Within r2SCAN, La8P4SeS2 (C2/m) is found to have a polycrystalline transverse sound velocity of 2.747 km/s and a θ_D from elastic constants of 296.4 K.
Within HSE06, an Ag-for-Zn substitution in Zn3Pt2La (P6/mmm) (substituted fraction x = 1/18) is found to have a D(E) averaged from about 0.4 eV below to about 0.4 eV above E_F of 0.354 states/eV per atom.
The (100) surface of WP2 (Cmc21) (6.3 Å film) was studied in PBEsol, where its work function φ equals 4.99 eV.
Within r2SCAN+rVV10, a P-for-As substitution in CoSc2As (Amm2) (substituted fraction x = 1/6) is found to have a substitution energy E_sub of -0.43 eV.
Within r2SCAN, a Pd-for-Cu substitution in BiCu4Ag (F-43m) (substituted fraction x = 1/16) is found to have a lattice constant a of 7.147 Å, an average distance from the dopant site to its 6 nearest neighbors of 2.615 Å and a relative change in volume per atom of 1.173 %.
Within r2SCAN, Sc substituting for Lu (site 2 of 2) in Lu2TaNbO8 (P2) (1 in 4) is found to have a lattice constant a of 4.974 Å, a b-axis length of 5.649 Å, a cell length c of 5.180 Å, an average distance from the dopant site to its 8 nearest neighbors of 2.368 Å and a relative change in volume per atom of 2.415 %.
the NiF3 (11-20) surface (R-3) (7.2 Å thick) was studied in HSE06, where its IP equals 10.33 eV.
YPtSn (P-62m) was studied in LDA, where its D(E) averaged from about 0.2 eV below to about 0.2 eV above E_F equals 0.327 states/eV per atom.
Within DD-r2SCANH, Ti2FeLiO6 (R3) (remark: not the ground state) is found to have a calculated largest gap near E_F of 3.618 eV, a calculated gap between the highest occupied and lowest unoccupied levels of 3.618 eV and a largest on-site spin moment of 4.147 Bohr magnetons.
A (10-10) film of Zn3NiZr2 (roughly 9 angstroms thick, using the ordered phase's crystallographic axes, outermost zinc atoms replaced by lithium) was studied in BEEF-vdW, where its work function φ equals 3.63 eV.
the NiCo (010) surface (Pnma) (7.9 Å thick) was studied in r2SCAN, where its D(E) averaged from about 0.2 eV below to about 0.2 eV above E_F equals 0.785 states/eV per atom, its spin polarisation in the vicinity of the Fermi level equals -62.82 % and its largest on-site spin moment equals 2.047 Bohr magnetons.
the BaGeOsO6 (11-20) surface (P312) (7.7 Å thick) was studied in r2SCAN, where its IP equals 5.81 eV.